{"formula": "Si: the Si(001) surface with 2 F and 1 O added, structure aa9057", "xc": "PBEsol", "relative energy (starting structure = 0) [eV]": -3.58}